DFT results

amorphous In-Zn oxide (In:Zn = 1:2) by r2SCAN meta-GGA (remark: a learned potential made the glass) -> P(CN = 3) for O 11 %, P(CN = 4) for O 85 %, P(CN = 5) for O 4 %